Relaxed structures from a DFT study of the aqueous cleavage of the Hf-O bond of Hf(OH)3-OY(OH)2(H2O) (a cluster model of doped or mixed HfO2) by HCl; 3 further explicit waters, its parts already together

They can include metastable forms and fragments. Learned potentials proposed many of the starting structures.

The products' complex (1 Cl, 14 H, 1 Hf, 10 O and 1 Y atoms, singlet), relaxed in B3LYP-D4 in a continuum of water:
27
pbc="F F F"
O -0.723 0.905 -4.236
Y 0.021 0.314 -2.315
O -0.322 -1.69 -1.462
O -1.828 1.062 -1.076
O 1.283 1.538 -0.991
Hf -0.288 -0.351 2.547
O -1.257 -1.851 3.473
O -0.605 0.99 4.004
O -1.895 0.052 1.303
Cl 2.026 -1.013 3.49
O 0.703 1.306 1.42
O 0.475 -1.587 0.88
O 2.102 -0.371 -3.313
H 1.364 -1.969 0.909
H 2.783 -0.773 -2.749
H -1.876 0.701 -0.124
H 0.103 -1.663 -0.122
H -0.495 1.676 -4.771
H -0.09 1.749 4.306
H -2.68 -0.507 1.395
H -1.559 -2.685 3.089
H 0.636 2.199 1.789
H -2.031 2.008 -1.029
H -1.131 -2.21 -1.568
H 0.975 1.4 0.399
H 2.229 1.68 -1.13
H 2.078 -0.911 -4.119
